Calculations on OSc2Sn (space group No. 194) with r2SCAN yield a cell volume per atom of 16.7 A^3/atom.